compound & symmetry & theory & density of states within about 0.2 eV of the Fermi energy [states/eV per atom] & degree of spin polarisation around E$_{F}$ [%] & largest single-site spin moment (m$_{max}$) [Bohr magnetons] \\
\hline
NbFeBC & P4/nmm & GAM & 0.328 & 7.94 & 2.054 \\